h-BN (P6₃/mmc), B vacancy defect paired with H in an interstitial position, at the measured lattice, charge 0, Cs symmetry, atom: the defect's H, with 1 N as neighbours by r²SCAN => distance H···N (to the nearest acceptor that the N-H faces) 1.94 Å, distance N···N (to the nearest acceptor that the N-H faces) 2.74 Å, angle N-H···N (to the nearest acceptor that the N-H faces) 133 degrees
wurtzite GaN (P63mc), interstitial H next to interstitial N, charge +1, C1 symmetry, atom: the defect's H, with 1 N as neighbours by r²SCAN => distance H···N (to the nearest acceptor that the N-H faces) 2.07 Å, distance N···N (to the nearest acceptor that the N-H faces) 2.98 Å, angle N-H···N (to the nearest acceptor that the N-H faces) 145 degrees
beta-Si3N4 (P63/m), P on Si's site next to interstitial H, charge 0, Cs symmetry, atom: the defect's H, with 1 N as neighbours by r²SCAN => distance H···N (to the nearest acceptor that the N-H faces) 2.25 Å, distance N···N (to the nearest acceptor that the N-H faces) 2.97 Å, angle N-H···N (to the nearest acceptor that the N-H faces) 127 degrees
wurtzite AlN, Sc at the Al position paired with H in an interstitial position, charge +1, Cs symmetry, atom: the defect's H, with 1 N as neighbours by r²SCAN => distance H···N (to the nearest acceptor that the N-H faces) 2.14 Å, distance N···N (to the nearest acceptor that the N-H faces) 2.86 Å, angle N-H···N (to the nearest acceptor that the N-H faces) 125 degrees